Computed values

formula  space group  method  result
RbCrTeS  Cm  HSE12  highest phonon frequency at q = 0 for the cell used in the calculation 309.1 cm^-1; largest local magnetic moment (spin contribution) 3.237 μB
Sn₃PbS₃Se  Pmmm  PET-OMat-S (machine-learned potential)  highest phonon frequency at q = 0 for the cell used in the calculation 211.1 cm^-1